First-principles data

RuRh4Al5 (P4/mmm) / r2SCAN+SOC / mean density of states in a window of roughly ±0.2 eV centred on E_F: 0.216 states/eV per atom
BaFeN3 (C2/m, #12), (010)-oriented surface, thickness t = 4.4 Å / PBEsol / mean density of states in a window of roughly ±0.2 eV centred on E_F: 0.401 states/eV per atom / spin polarization P close to the Fermi level: -53.57 % / largest on-site spin moment: 0.205 Bohr magnetons
WPtNi (I4mm) / vdW-DF-C09 / mean density of states in a window of roughly ±0.2 eV centred on E_F: 0.866 states/eV per atom / mean Fermi velocity ⟨v_F⟩: 3.842 10⁵ m/s
CuBr2 (C2/m), sheet, 1 layer / LDA / mean density of states in a window of roughly ±0.2 eV centred on E_F: 0.869 states/eV per atom
ordered Ta0.2Nb0.8Mo (P4/mmm, #123), (110)-oriented surface, thickness t = 9.0 Å / r2SCAN+SOC (remark: doubtful) / mean density of states in a window of roughly ±0.2 eV centred on E_F: 0.866 states/eV per atom
MgMnSi (P4/nmm, #129), (100)-oriented surface, thickness t = 9.5 Å / HSEsol / mean density of states in a window of roughly ±0.2 eV centred on E_F: 0.284 states/eV per atom / spin polarization P close to the Fermi level: 7.26 %
Pd4NiIn5 (P4/mmm), (110) surface, 9.0 Å film / PBEsol / mean density of states in a window of roughly ±0.2 eV centred on E_F: 0.404 states/eV per atom
TaVSi (Pnma, #62), (001)-oriented surface, thickness t = 3.9 Å / HSE06 / mean density of states in a window of roughly ±0.2 eV centred on E_F: 0.392 states/eV per atom
Sc2ZrN3, (001) film, about 10 Å thick ({110} on the underlying cubic axes) / PBEsol / mean density of states in a window of roughly ±0.2 eV centred on E_F: 0.274 states/eV per atom
YNiAu (P2_1/c, #14), (001)-oriented surface, thickness t = 10.3 Å / r2SCAN+rVV10 / mean density of states in a window of roughly ±0.2 eV centred on E_F: 0.633 states/eV per atom
YNi4Ga2Al (R-3m), (11-20) surface, 6.0 Å film / r2SCAN / mean density of states in a window of roughly ±0.2 eV centred on E_F: 0.593 states/eV per atom
RhCoPt2 (R-3m), (11-20) surface, 8.1 Å film / PBEsol / mean density of states in a window of roughly ±0.2 eV centred on E_F: 1.539 states/eV per atom / spin polarization P close to the Fermi level: -15.47 % / largest on-site spin moment: 2.070 Bohr magnetons
IrRh3 (Pmmm), (110) surface, 8.8 Å film / r2SCAN (remark: doubtful) / mean density of states in a window of roughly ±0.2 eV centred on E_F: 1.337 states/eV per atom
AuAg3In (R3m, #160) / vdW-DF2 / mean density of states in a window of roughly ±0.2 eV centred on E_F: 0.287 states/eV per atom
Mg7Sn (I4/mmm, #139), (100)-oriented surface, thickness t = 11.2 Å / HSE06 (remark: doubtful) / mean density of states in a window of roughly ±0.2 eV centred on E_F: 0.402 states/eV per atom
Cu2Sn3 (R-3c), (0001) surface, 7.9 Å film / HISS (remark: doubtful) / mean density of states in a window of roughly ±0.2 eV centred on E_F: 0.500 states/eV per atom
Ta2NbRu2Cu (P4mm, #99) / HSE06 / mean density of states in a window of roughly ±0.2 eV centred on E_F: 0.456 states/eV per atom
PtZn3 (Pmmn, #59) / r2SCAN / mean density of states in a window of roughly ±0.2 eV centred on E_F: 0.267 states/eV per atom
ThSb, (110) film, about 11 Å thick, with Gd for the outermost Th / PBEsol / mean density of states in a window of roughly ±0.2 eV centred on E_F: 0.951 states/eV per atom / spin polarization P close to the Fermi level: -12.72 % / largest on-site spin moment: 6.948 Bohr magnetons
WTi2VC4 (C2/m) / HSE06 / mean density of states in a window of roughly ±0.2 eV centred on E_F: 0.307 states/eV per atom
ZrNiCuSi2 (I-4m2, #119), (100)-oriented surface, thickness t = 7.4 Å / LDA / mean density of states in a window of roughly ±0.2 eV centred on E_F: 0.630 states/eV per atom
Nb3Ru (Immm, #71) / optPBE-vdW / mean density of states in a window of roughly ±0.2 eV centred on E_F: 0.637 states/eV per atom / mean Fermi velocity ⟨v_F⟩: 5.259 10⁵ m/s
SrPdZnSn2 (P4/nmm, #129), (100)-oriented surface, thickness t = 9.1 Å / PBEsol (remark: doubtful) / mean density of states in a window of roughly ±0.2 eV centred on E_F: 0.558 states/eV per atom
NbVC (C2/m, #12), (010)-oriented surface, thickness t = 4.5 Å / HISS / mean density of states in a window of roughly ±0.2 eV centred on E_F: 0.388 states/eV per atom